Calculated properties

| Compound | Symmetry | System | Theory | Result |
|---|---|---|---|---|
| YCuNiS4 | Pm | - | r²SCAN+rVV10 | ρ 4.56 g/cm³; formation energy with respect to competing phases 87 meV atom⁻¹; atomization energy per atom 4.72 eV atom⁻¹; DOS(E_F) 0.01 per eV per atom |
| K2ReCl2F4 | P-1, #2 | - | r²SCAN+rVV10 | ρ 3.92 g/cm³; formation energy with respect to competing phases 29 meV atom⁻¹; atomization energy per atom 4.16 eV atom⁻¹ |
| Sr5P2O2 | Cmcm, #63 | - | r²SCAN | ρ 3.94 g/cm³; formation energy with respect to competing phases 39 meV atom⁻¹; atomization energy per atom 4.39 eV atom⁻¹ |
| HoNiPb5 | P2/m, #10 | - | r²SCAN | ρ 10.86 g/cm³; formation energy with respect to competing phases 45 meV atom⁻¹; DOS(E_F) 0.55 per eV per atom |
| SrAuSnF7 | P-1, #2 | - | r²SCAN | ρ 5.91 g/cm³; formation energy with respect to competing phases 35 meV atom⁻¹; atomization energy per atom 4.25 eV atom⁻¹ |
| FeCoIrPt | P42/mmc | - | r²SCAN | ρ 15.64 g/cm³; formation energy with respect to competing phases 46 meV atom⁻¹; atomization energy per atom 5.71 eV atom⁻¹; DOS(E_F) 0.46 per eV per atom |
| Ba2C | Fm-3m | - | r²SCAN | ρ 5.52 g/cm³; atomization energy per atom 3.33 eV atom⁻¹; DOS(E_F) 0.088 per eV per atom |
| GaNbSbO5 | C2/c, #15 | - | r²SCAN+rVV10 | ρ 5.90 g/cm³; formation energy with respect to competing phases 70 meV atom⁻¹; atomization energy per atom 5.56 eV atom⁻¹ |
| PdAl2O4 | P21/c, #14 | - | r²SCAN | ρ 5.43 g/cm³; formation energy with respect to competing phases 58 meV atom⁻¹; atomization energy per atom 5.71 eV atom⁻¹; DOS(E_F) 0.04 per eV per atom |
| Ba5Mo3Tc2O15 | R-3m, #166 | - | r²SCAN | ρ 7.09 g/cm³; formation energy with respect to competing phases 36 meV atom⁻¹; atomization energy per atom 5.84 eV atom⁻¹; DOS(E_F) 0.34 per eV per atom |
| Li4ZrO3(O2) | C2/m, #12 | - | r²SCAN+rVV10 | ρ 3.57 g/cm³; formation energy with respect to competing phases 22 meV atom⁻¹; atomization energy per atom 5.06 eV atom⁻¹ |
| Ti4RuGe | Cmc21, #36 | - | r²SCAN | ρ 6.30 g/cm³; formation energy with respect to competing phases 165 meV atom⁻¹; atomization energy per atom 5.28 eV atom⁻¹; DOS(E_F) 0.66 per eV per atom |
| RbTlFeCrVO5(PO4) | C2/m, #12 | - | r²SCAN+U | ρ 4.75 g/cm³; formation energy with respect to competing phases 10 meV atom⁻¹ |
| MgGa2GeO6 | P21/c | - | r²SCAN | ρ 4.99 g/cm³; formation energy with respect to competing phases 26 meV atom⁻¹; atomization energy per atom 5.03 eV atom⁻¹ |
| NbW3O8 | Pmmm | - | PBEsol | ρ 9.62 g/cm³; formation energy with respect to competing phases 80 meV atom⁻¹; DOS(E_F) 0.42 per eV per atom |
| V5O12 | I-4, #82 | - | r²SCAN | ρ 3.84 g/cm³; formation energy with respect to competing phases 41 meV atom⁻¹; atomization energy per atom 5.85 eV atom⁻¹; DOS(E_F) 0.20 per eV per atom |
| Ti2Sn | P63/mmc, #194 | - | r²SCAN | ρ 6.52 g/cm³; formation energy with respect to competing phases 13 meV atom⁻¹; atomization energy per atom 4.58 eV atom⁻¹; DOS(E_F) 0.26 per eV per atom |
| Y2NiSi2 | C2/m, #12 | - | r²SCAN | ρ 5.14 g/cm³; formation energy with respect to competing phases 15 meV atom⁻¹; atomization energy per atom 5.31 eV atom⁻¹; DOS(E_F) 0.46 per eV per atom |
| FeAl4 | C2/m, #12 | spin polarization neglected | r²SCAN | ρ 3.69 g/cm³; atomization energy per atom 3.95 eV atom⁻¹; DOS(E_F) 0.331 per eV per atom |
| Sc3MoN5 | P63/mmc | - | r²SCAN | ρ 4.73 g/cm³; formation energy with respect to competing phases 235 meV atom⁻¹; atomization energy per atom 6.00 eV atom⁻¹; DOS(E_F) 0.28 per eV per atom |
| MnFe6In3GaTiO18 | Pc | - | r²SCAN+U | ρ 5.58 g/cm³; formation energy with respect to competing phases 56 meV atom⁻¹ |
| PtSn3O5 | P2/m, #10 | - | r²SCAN+rVV10 | ρ 8.93 g/cm³; formation energy with respect to competing phases 55 meV atom⁻¹; atomization energy per atom 5.07 eV atom⁻¹; DOS(E_F) 0.09 per eV per atom |
| Pt3P4 | P-1 | - | r²SCAN+rVV10 | ρ 10.70 g/cm³; formation energy with respect to competing phases 69 meV atom⁻¹; atomization energy per atom 5.29 eV atom⁻¹; DOS(E_F) 0.17 per eV per atom |
| Fe2Cr2O9 | P-1, #2 | - | r²SCAN+U+rVV10 | ρ 3.66 g/cm³; formation energy with respect to competing phases 59 meV atom⁻¹ |